Simulation summary

[r2SCAN ΔSCF on r2SCAN+rVV10 geometries] fluorinated (001) surface of monoclinic HfO₂ with a bridging F coverage of 7.6 nm⁻², F atom (bonded to Hf of the surface) of reacted ClF3 (split into ClF2 (on O) and F (on Hf)), adsorbed at an areal density of 0.95/nm² (remark: its lab check passed, but had no case like this; one of several forms of this termination; the surface is metastable, as it has a lower form; other products may be lower): core-level F 1s binding energy (from the vacuum level of the adsorbate-free surface, calibrated to one measured line) = 689.89 eV
[r2SCAN] wurtzite AlN (P6₃mc), complex of Hf on the Al site and a missing N atom, charge state -2 (remark: the vacancy's electrons may be shared out unevenly): Bader charge of Al (one atom 2.1 Å from the defect's centre) = 1.48 e, Bader charge of Al (mean over 2 atoms 2.2 Å from the defect's centre) = 1.48 e, Bader charge of N (mean over 3 atoms 2.6 Å from the defect's centre) = -2.27 e, Bader charge of Al (one atom 2.8 Å from the defect's centre) = 2.38 e, Bader charge of N (one atom 2.9 Å from the defect's centre) = -2.42 e, Bader charge of Al (mean over 3 atoms 3.3 Å from the defect's centre) = 2.39 e
[RPBE//rev-vdW-DF2] the reaction Si2H6* → SiH3SiH2* + H* on Si-terminated C54-TiSi2(111) precovered with 15.4 F per nm², 1.36 nm² cell (remark: the layer has a lower arrangement that the search missed; the surface itself rearranges; counts from the reactant's rearranged layer; the top may be too high, as its layer is in a higher form than the reactant's; may include a further rebuilding of the surface; it binds differently on the clean surface): energy of the transition state less that on the clean surface, both relative to the gas = 2.22 eV
[RPBE//r2SCAN+rVV10] low-cristobalite SiO₂(101) with 4.9 single silanol groups per square nanometre, reaction O-Ni(dmamp)* + H2O → O-Ni(OH)* + Hdmamp (co-reactant's ligand exchange; following O-H* + Ni(dmamp)2 → O-Ni(dmamp)* + Hdmamp; the grafted Ni is bonded to one O and one OH of the surface; dmamp = 1-dimethylamino-2-methyl-2-propoxo), 1.63 nm² surface cell (remark: r2SCAN+rVV10 missed its lab check on barriers; a lower path may exist; a spin crossing wasn't calculated; its electronic state is in doubt; the reference surface isn't in its lowest form; the reference surface relaxed to a lower form): transition-state energy (relative to the separated reactants) = 0.13 eV
[HSE06 ΔSCF] amorphous Al₂O₃/amorphous InGa₃Zn₂O₈ heterostructure, Al atom (bonded to 4 O at 1.71 to 1.86 Å; 1.9 Å from the defect's centre; 0.4 Å into the amorphous InGa3Zn2O8 from the interface) at N on O's site with added H (charge +6; 1.6 Å into the amorphous InGa3Zn2O8 from the interface) in a stack (remark: atoms' shifts narrowly missed their lab check; one small model of the interface; includes a wider rearrangement of the stack; an unsure alignment; the frozen core made Al's shifts 12% off in test molecules): core-level Al 2p binding-energy shift (relative to the same atom without the defect) = 1.41 eV
[HSE06] α-Al2O3 (R-3c), Pt on Al's site, in its lowest form at each charge (remark: not checked against measurements): relaxation volume (charge +1, Fermi level at the valence band top) = 6.5 Å³, relaxation volume (charge +1, Fermi level at the conduction band bottom) = 14.7 Å³, slope of the formation energy with tensile biaxial strain in the (001) plane (charge +1, Fermi level at the valence band top) = -87 meV/%, slope of the formation energy with tensile strain under uniaxial stress along [100] (charge +1, Fermi level at the valence band top) = -31 meV/%
[PBEsol on HSE06 geometries] beta-Ga₂O₃, complex of In on the Ga site and a missing Ga atom, charge -1, spin 1, on the Ga site with 4 O at a mean 1.84 Å and the Ga site with 6 O at a mean 2.00 Å, about Cs symmetry, nucleus: Ga with 6 O at 1.92 to 2.10 Å, 8.52 Å from the atom with the most spin, mean of 2 alike (remark: the isotropic part lacks core polarization): isotropic ⁶⁹Ga hyperfine coupling a = -47.2 MHz, axial ⁶⁹Ga hyperfine coupling b (A∥ = a + 2b) = 0.08 MHz
[r2SCAN molecular dynamics] Ga1 N1 (P6₃mc), gallium recoil atom, wurtzite, PKA bonded to 4 N, 192-atom supercell at 0 K, recoil along [0.78 0.11 -0.89 -1], 52° from the nearest bond direction, impact parameter 1.1 Å to the Ga atom 4.4 Å ahead, single trajectory at 29.7 eV recoil energy: distance of the struck atom from its site (at 58.24 fs) = 3.40 Å, distance of the struck atom from its site (at 86.42 fs) = 3.48 Å, distance of the struck atom from its site (at 131.15 fs) = 3.61 Å, distance of the struck atom from its site (at 193.09 fs) = 3.77 Å, distance of the struck atom from its site (at 288.91 fs) = 4.27 Å, distance of the struck atom from its site (at 436.28 fs) = 4.44 Å
[r2SCAN-D4//ωB97X-D3(BJ)] the reactant complex of the gas-phase abstraction CuI + SiCl3 → Cu + SiCl3I, doublet (remark: not checked against measurements): enthalpy at 298 K relative to the separated reactants = -151.1 kJ/mol
[PBEsol] Rh (Fm-3m), atomic nitrogen adsorbed on the (111) surface, unreconstructed (332) vicinal face with 12.3 Å terraces, close-packed B ledges (triangular microfacets) decorated with one nitrogen atom per 8.0 Å, each in an fcc hollow and attached to 2 edge-row and 1 terrace Rh (remark: converged only to about 0.04 eV): change in the work function from the clean surface's = 0.28 eV
[rev-vdW-DF2] pristine Ir(111) slab, band of the Ir-H stretch of IrH bonded to 9 Ir and Si (one mode per cell) at the reacting site before the step SiH2Cl* → SiH2* + Cl* (earlier: SiH2Cl2 dissociates at its bond to Cl), cell area 1.0 nm² (remark: one H had left the Si atom beforehand, which the equation doesn't show): mean length of the stretching bonds = 1.612 Å
[RPBE//rev-vdW-DF2] Hf(CpH)(NH2) adsorbed on Hf/N-terminated HfN(100) (remark: the same calculation in rev-vdW-DF2 missed its lab check): formation energy (against Hf(s), CH4(g), NH3(g) and H2(g)) = 5.26 eV
[r2SCAN-D4//ωB97X-D3(BJ)] the gas-phase dissociation VCl3(OSiMe3) → VCl2(OSiMe3) + Cl (remark: not checked against measurements): bond dissociation energy at 0 K = 3.57 eV
[optB88-vdW//rev-vdW-DF2] reaction Mo(PhEt)2* → Mo(PhEt)* + PhEt* on Mo(321) precovered with 0.6 PhEt per nm², 1.67 nm² cell, PhEt: ethylbenzene (remark: the same calculation in rev-vdW-DF2 missed its lab check on clean surfaces' barriers; an adsorbate's ring lies on the surface, and has nearly left its metal): activation barrier from the adsorbed reactant = 0.34 eV
[r2SCAN+rVV10 on rev-vdW-DF2 geometries] bare θ-TaN(0001), ending in Ta, ordered monolayer of the carboxylic acid C13H26O2 (R-COOH → RCOO* + ½ H2, R = dodecyl) (remark: this kind of calculation missed its lab check; at one density or more, a carboxylate has bent over, and binds through its carbon too): packing density with the lowest energy per molecule (out of 3.84, 4.48 and 5.38) = 3.84 molecules/nm²
[HSE06] monoclinic ZrO2 (P21/c), Hf on Zr's site next to Y on Zr's site, charge +1, spin 1, about C1 symmetry, nucleus: O with 2 Zr at 2.01 to 2.14 Å and 1 Y at 2.17 Å, 2.83 Å from the atom with the most spin: principal ¹⁷O hyperfine value (smallest in size) = -0.14 MHz, principal ¹⁷O hyperfine value (middle in size) = -1.25 MHz, principal ¹⁷O hyperfine value (largest in size) = -9.34 MHz, core-polarization part of the isotropic ¹⁷O hyperfine coupling = 2.72 MHz
[HSE06] interstitial O near the SiO₂/(001) Si interface compressed biaxially by 1.5%, Δz = 0.1 Å into Si from interface 1, 2 Si bonded in the 0 state, 2 Si in the -2 state (remark: one site in one model; its rebonding leaves an atom further out short of a bond): net spin moment (charge state -1) = 1 μB, length of the O atom's shortest bond, to Si (charge state -1) = 1.610 Å, intrinsic atomic orbital (IAO) charge of the O atom (charge state -1) = -0.92 e, largest Hirshfeld spin of one atom, on Si (charge state -1) = 0.49 μB